Calculations on a neutral Ba interstitial (Ba_i) in cubic perovskite BaO3Sn (40-atom simulation cell, with respect to the elemental phases) with hybrid DFT (HSE06) (remark: doubtful: it includes the strain energy of another functional's geometry) yield a formation energy of 10.45 eV. Calculations on the neutral Au vacancy (V_Au) in AuGaSnZr [Pmmm, #47] (supercell of 32 atoms) with DFT (r2SCAN) yield a mean outward shift of the defect site's first shell of neighbours of -0.036 Å and a largest shift of a host atom of 0.060 Å. Calculations on Cu2Ge3O8 [C2/m, #12] with SevenNet-l3i5 (machine-learned potential) (remark: not the ground state) yield a formation energy of -1.23 eV/atom. With MS2, we obtain for the neutral C interstitial (C_i) in AsSTh [P4/nmm, #129] (24-atom simulation cell, with respect to the elemental phases) (remark: doubtful: it includes the strain energy of another functional's geometry) a formation energy of 2.88 eV.